Simulation summary

Within r²SCAN+rVV10, the Ba-Al-Bi compound Ba<sub>2</sub>Al<sub>2</sub>Bi<sub>3</sub> in C2/m, No. 12 is found to have a bulk modulus K of 31 GPa.
Within r²SCAN shifted to the HSE06 gap, BaTiGeO<sub>5</sub> in C2/c, No. 15 is found to have a n<sub>∞</sub> of 2.02, an electronic contribution to the dielectric constant of 4.07, a n(589 nm) of 2.08, a long-wavelength birefringence of 0.176, a birefringence at 589 nm of 0.207 and a reciprocal dispersive power of 23.
CaYAuTe3 in P21/m was studied in r²SCAN+rVV10, where its bulk modulus K equals 43 GPa.
Within r²SCAN+rVV10, Tl3(SeH)4 in P-1 is found to have a N_6s(E<sub>F</sub>) of Tl in states/(eV·Tl atom) of 0.15, a N_6p(E<sub>F</sub>) of Tl in states/(eV·Tl atom) of 0.070, a N_1s(E<sub>F</sub>) of H in states/(eV·H atom) of 0.001 and a N_4p(E<sub>F</sub>) of Se in states/(eV·Se atom) of 0.23.
Within DFT-r2SCAN, full-Heusler Co<sub>2</sub>ZrGa is found to have a volume of 13.9 A^3/atom.
the francium iron iodide FrFeI<sub>3</sub> in C2/c, No. 15 was studied in DFT-HSE06, where its calculated energy band gap equals 3.34 eV.
Within DFT-r2SCAN, the La-Ni-Cu compound La<sub>3</sub>Ni<sub>8</sub>Cu in R3m, No. 160 is found to have a n(Cu 3d) per atom summed over filled states of 9.7 and a Cu 3d-band center vs. E<sub>F</sub> (occupied states) of -2.59 eV.
the rubidium manganese tin chloride Rb<sub>4</sub>Mn<sub>3</sub>SnCl<sub>12</sub> in Im-3m, No. 229 was studied in r²SCAN+U+rVV10, where its n(Rb 4p) per atom summed over filled states equals 6.0, its barycentre of the filled part of the Rb 4p band referenced to the valence band edge E<sub>v</sub> equals -10.50 eV, its n(Mn 3d) per atom summed over filled states equals 5.2, its barycentre of the filled part of the Mn 3d band referenced to the valence band edge E<sub>v</sub> equals -3.69 eV, its n(Sn 5s) per atom summed over filled states equals 1.9 and its barycentre of the filled part of the Sn 5s band referenced to the valence band edge E<sub>v</sub> equals -4.79 eV.
C<sub>17</sub>H<sub>15</sub>BF<sub>2</sub>N<sub>2</sub>O<sub>2</sub> in P-1, No. 2 was studied in r²SCAN with spin–orbit coupling, where its spin splitting of the valence band equals 0.00 meV, its k-linear spin-splitting coefficient of the valence band equals 0.00 eV Å, its conduction band spin-splitting energy equals 0.00 meV and its conduction-band spin-splitting coefficient α equals 0.00 eV Å.
the rubidium uranium zirconium oxide Rb<sub>2</sub>U<sub>3</sub>ZrO<sub>12</sub> in R-3m, No. 166 was studied in DFT-r2SCAN, where its calculated energy band gap equals 2.12 eV.
Within DFT-r2SCAN, the Sr-Ni-Sn compound Sr<sub>2</sub>Ni<sub>5</sub>Sn<sub>4</sub> in C2/m, No. 12 is found to have an average Bader volume per Sr atom of 20.3 Å³, an average Bader volume per Ni atom of 15.6 Å³ and an average Bader volume per Sn atom of 27.3 Å³.
Within DFT-r2SCAN, LiH2C5O4 in P-1 is found to have an elastic constant C<sub>45</sub> of 2.0 GPa, an elastic constant C<sub>46</sub> of -9.2 GPa and an elastic constant C<sub>56</sub> of -4.4 GPa.
the hafnium rhodium germanide HfRhGe in Pnma, No. 62 was studied in DFT-r2SCAN, where its n(Ge 4p) per atom summed over filled states equals 3.0 and its Ge 4p-band center vs. E<sub>F</sub> (occupied states) equals -3.78 eV.
YSiO in R-3m, No. 166 was studied in DFT-r2SCAN, where its B/G ratio equals 1.61, its longitudinal sound velocity equals 6.96 km/s, its v<sub>t</sub> equals 4.06 km/s, its mean sound speed equals 4.50 km/s, its Debye temp. equals 519 K and its κ<sub>min</sub> equals 1.3 W/mK.
Within r²SCAN+rVV10, the rubidium lithium lanthanum sulfide RbLiLa<sub>2</sub>S<sub>4</sub> in Cmcm, No. 63 is found to have an electron band mass of 0.78 m0.
Within DFT-r2SCAN, Ca2Ir2Ga in Immm is found to have a calculated E<sub>gap</sub> with SO coupling of 0.00 eV.